Hf5NbC6 (P-3m1), neutral V_Hf center (site 3 of 3), 48-atom cell, from the pure elements
functional: optB88-vdW
remark: doubtful: it includes the strain energy of another functional's geometry
ΔEf: 8.33 eV

CoNiSi4 (R-3m), neutral Ni_Si center (10-fold site), 24-atom cell, from the pure elements
functional: GGA-PBE
remark: doubtful: it includes the strain energy of another functional's geometry
ΔEf: 0.88 eV

FeCoNi (I4mm), neutral Ni vacancy, 27-atom cell, from the pure elements
functional: SevenNet-0 (machine-learned potential)
remark: doubtful: it relaxed to a cell whose proportions differ from the given one's by over 8%
ΔEf: 1.01 eV

NiO (nickel(II) oxide) (R-3m), neutral V_O center, 28-atom cell, O-rich
functional: vdW-DF-cx
remark: doubtful: it includes the strain energy of another functional's geometry
ΔEf: 2.59 eV

SrPd5 (P6/mmm), neutral V_Pd center (6-fold site), 36-atom cell, Pd-rich
functional: DFT-LDA
ΔEf: 1.03 eV

YSc2In2N5 (Cm), neutral V_N center (next to 3 In and 3 Sc), 30-atom cell, from the pure elements
functional: MACE-MPA-0 (machine-learned potential)
ΔEf: 1.93 eV

LiSbS3 (R3c), neutral V_S center, 30-atom cell, from the pure elements
functional: r²SCAN
remark: doubtful: it includes the strain energy of another functional's geometry
ΔEf: 0.03 eV

t-selenium, neutral Li_i center, 27-atom cell, from the pure elements
functional: PBE+D3
remark: doubtful: it includes the strain energy of another functional's geometry
ΔEf: -0.67 eV

ordered Sn0.25Ge0.75 (Pmn21), neutral V_Ge center (site 5 of 6), 32-atom cell, Sn-rich
functional: PET-OMAD-S (machine-learned potential)
ΔEf: 1.57 eV

Ga3AlP3As (P3m1), neutral Al vacancy, 32-atom cell, from the pure elements
functional: r²SCAN
ΔEf: 4.98 eV

Mg2SnSiN4 (I-4), neutral V_Si center, 40-atom cell, from the pure elements
functional: PET-OMat-S (machine-learned potential)
ΔEf: 11.28 eV

BaSr2Ti3O9 (P-3m1), neutral O vacancy (site 2 of 2), 30-atom cell, from the pure elements
functional: r²SCAN
ΔEf: 5.78 eV